Simulation summary

When an O atom (bonded to 2 In and 1 Ga; 2.55 Å from the defect) at an O vacancy holding one H (charge -1; as H on metal; the missing O was bonded to 3 In and 1 Zn; nearest metals Zn at 1.7 Å, In at 2.0 Å, In at 2.3 Å, In at 2.3 Å and Zn at 3.0 Å) in amorphous InGaZnO4 is calculated with r²SCAN (remark: such values missed their lab check; a learned potential made the glass; it may ionize in a larger cell; metals trap two of the electrons, and in HSE06 such forms are almost never as stable as charge +1), the oxygen-17 quadrupolar coupling C_Q is 3.90 MHz and the quadrupolar asymmetry parameter ηQ is 0.09.
When an O atom (bonded to 2 In and 2 Zn; 3.77 Å from the defect) at interstitial H (charge +1; as a hydroxyl; nearest metals In at 2.6 Å, In at 2.6 Å, In at 2.7 Å, Ga at 2.8 Å and Ga at 2.9 Å) in amorphous In-Ga-Zn oxide (In:Ga:Zn = 3:1:2) is calculated with HSE06 on r²SCAN geometries (remark: such values missed their lab check; a learned potential made the glass), the oxygen-17 quadrupolar coupling C_Q is -2.49 MHz.